polar orthorhombic (Pca21) ZrO$_2$ with Ce on 6.25% of the cation sites, ε = +3% (biaxial), (111) film, Zr$_{30}$Ce$_2$O$_{64}$ SQS supercell, uniform P reversal, spacer and polar layers trading places
functional: HSE06 on r2SCAN+rVV10 geometries
computed band gap (at the transition state): 4.02 eV